Calculated properties

[DFT-PBEsol] tetragonal SrSnN2 [I-42d]: volume = 16.8 Å³ per atom
[PET-OMAD-S (machine-learned potential)] Mg2Au4AlGa [P-3m1], 1 + 1 superlattice: volume = 17.7 Å³ per atom
[DFT-PBEsol] monoclinic ordered ZnIn0.5Ga0.5PO [Pm], superlattice with a 2 + 2 repeat: volume = 16.6 Å³ per atom
[DFT-PBEsol] trigonal CuNi [P-3m1], superlattice with a 2 + 2 repeat: volume = 10.8 Å³ per atom